triclinic C12H8N2Te4 (P-1), biaxial ε∥ = +2%, (001) plane by r2SCAN+D3(BJ) => largest Te–ligand distance in the first coordination shell 2.066 Å, strain perpendicular to the (001) plane -3.262 %
orthorhombic AgTeS2 (Pmn2_1), external pressure of 3 GPa by r2SCAN => largest Te–ligand distance in the first coordination shell 2.374 Å, volume change -8.498 %
monoclinic PtTaNbTe6 (Cm), biaxial ε∥ = +3%, (001) plane by r2SCAN+rVV10 => largest Te–ligand distance in the first coordination shell 2.945 Å, strain perpendicular to the (001) plane -0.884 %
GaSb3S3Te3 (Pm), -1% uniaxial strain along [010] by r2SCAN+D3(BJ) => largest Te–ligand distance in the first coordination shell 3.472 Å, average lateral strain 0.342 %
Ga2SeTe2 (Imm2), +2.25% uniaxial strain along [100] by HSE06 => largest Te–ligand distance in the first coordination shell 2.687 Å, average lateral strain -0.435 %
orthorhombic ordered Cd0.2Hg0.8Se0.6S0.2Te0.2 (C222_1), biaxial ε∥ = +2%, (010) plane by r2SCAN => largest Te–ligand distance in the first coordination shell 2.818 Å, strain perpendicular to the (010) plane -3.146 %
HfPt2Se4Te2 (Cm), +1% biaxial strain in the (001) plane by r2SCAN+D3(BJ) => largest Te–ligand distance in the first coordination shell 2.918 Å, strain perpendicular to the (001) plane -1.262 %
monoclinic Cd5Hg2STe6 (Cm), biaxial ε∥ = +1.2%, (001) plane by HSE06 => largest Te–ligand distance in the first coordination shell 2.891 Å, strain perpendicular to the (001) plane -1.358 %
As2Te5 (C2/m), +2% biaxial strain in the (100) plane by r2SCAN+D3(BJ) => largest Te–ligand distance in the first coordination shell 3.011 Å
orthorhombic Rb2PbTe2 (Ibam), biaxial ε∥ = -0.75%, (001) plane by HSE06 => largest Te–ligand distance in the first coordination shell 3.145 Å, strain perpendicular to the (001) plane 0.611 %
orthorhombic ordered SnS0.75Te0.25 (Cmmm) by r2SCAN => largest Te–ligand distance in the first coordination shell 3.084 Å
triclinic PdTe2Br6 (P-1), external pressure of 8 GPa by rVV10 => largest Te–ligand distance in the first coordination shell 2.604 Å, volume change -23.31 %